According to PBEsol, perovskite SrTiO3 with 4 Ca for Sr in 8 formula units (one quasi-random cell, (001) film at -2% biaxial strain, space group P42mc) (remark: not checked against measurements; for one orientation of the dopants) has a lowest zone-centre optical mode frequency (40-atom cell, LO–TO splitting neglected) of 41 1/cm and a highest Γ-point optical phonon frequency (40-atom cell, without LO-TO splitting) of 829 1/cm. According to PBEsol, Al-doped rutile TiO2 with 2 Al replacing Ti and 1 O vacancy per 16 formula units (lowest arrangement found, (101) film strained 50% of the way to the lattice of MoO2, space group P1) (remark: not checked against measurements; the rutile cell can't hold a distortion that may lower it; for one orientation of the dopants) has a lowest zone-centre optical mode frequency (47-atom cell, LO–TO splitting neglected) of 75 1/cm and a highest Γ-point optical phonon frequency (47-atom cell, without LO-TO splitting) of 864 1/cm. At the PBEsol level, a rutile-based superlattice of TiO2 and SiO2 layered parallel to the (100) plane (3 and 1 cation planes in turn, stress-free, space group P2/m) (remark: not checked against measurements) shows a lowest zone-centre optical mode frequency (24-atom cell, LO–TO splitting neglected) of 91 1/cm and a highest Γ-point optical phonon frequency (24-atom cell, without LO-TO splitting) of 839 1/cm. At the PBEsol level, a SrTiO3-based perovskite alloy with 1 La on the Sr sublattice and 1 Al on the Ti sublattice per 4 formula units (lowest arrangement found, (111) film at -2% biaxial strain, space group P1) (remark: not checked against measurements; for one orientation of the dopants) shows a lowest zone-centre optical mode frequency (20-atom cell, LO–TO splitting neglected) of 58 1/cm and a highest Γ-point optical phonon frequency (20-atom cell, without LO-TO splitting) of 838 1/cm. According to PBEsol, perovskite SrTiO3 with 1 Ti replaced by Hf in a supercell of 4 formula units ((001) film clamped to the lattice of SrMoO3, space group P1) (remark: not checked against measurements; for one orientation of the dopants) has a lowest zone-centre optical mode frequency (20-atom cell, LO–TO splitting neglected) of 34 1/cm and a highest Γ-point optical phonon frequency (20-atom cell, without LO-TO splitting) of 824 1/cm. According to PBEsol, CaTiO3 perovskite containing 1 titanium vacancy and 2 oxygen vacancies per 8 formula units (lowest arrangement found, stress-free, space group P1) (remark: not checked against measurements) has a lowest zone-centre optical mode frequency (37-atom cell, LO–TO splitting neglected) of 69 1/cm and a highest Γ-point optical phonon frequency (37-atom cell, without LO-TO splitting) of 854 1/cm. According to PBEsol, rock-salt-structured MgO with Mg-site Be substitution (1 in 16 f.u.) ((001) film clamped to the lattice of NbN, space group Cm) (remark: not checked against measurements) has a lowest zone-centre optical mode frequency (32-atom cell, LO–TO splitting neglected) of 154 1/cm and a highest Γ-point optical phonon frequency (32-atom cell, without LO-TO splitting) of 713 1/cm. At the PBEsol level, anatase TiO2 with 1 Si for Ti in 8 formula units ((101) film at 0% biaxial strain, space group P-42m) (remark: not checked against measurements) shows a lowest zone-centre optical mode frequency (24-atom cell, LO–TO splitting neglected) of 70 1/cm and a highest Γ-point optical phonon frequency (24-atom cell, without LO-TO splitting) of 827 1/cm. At the PBEsol level, MgO with the sodium chloride structure ((111) film at 0% biaxial strain, space group Fm-3m) (remark: not checked against measurements) shows a lowest zone-centre optical mode frequency (16-atom cell, LO–TO splitting neglected) of 273 1/cm and a highest Γ-point optical phonon frequency (16-atom cell, without LO-TO splitting) of 560 1/cm. At the PBEsol level, the perovskite compound SmAlO3 (stress-free, space group Pnma) (remark: not checked against measurements) shows a lowest zone-centre optical mode frequency (20-atom cell, LO–TO splitting neglected) of 87 1/cm and a highest Γ-point optical phonon frequency (20-atom cell, without LO-TO splitting) of 740 1/cm. According to PBEsol, the anatase polymorph of TiO2 with substitution of 2 Ti by In and 2 O by Cl in every 8 formula units (lowest arrangement found, stress-free, space group Cm) (remark: not checked against measurements; the anatase cell is probably only metastable) has a lowest zone-centre optical mode frequency (24-atom cell, LO–TO splitting neglected) of 54 1/cm and a highest Γ-point optical phonon frequency (24-atom cell, without LO-TO splitting) of 862 1/cm. According to PBEsol, perovskite SrSnO3 ((111) film at +2% biaxial strain, space group P21/c) (remark: not checked against measurements) has a lowest zone-centre optical mode frequency (20-atom cell, LO–TO splitting neglected) of 92 1/cm and a highest Γ-point optical phonon frequency (20-atom cell, without LO-TO splitting) of 681 1/cm.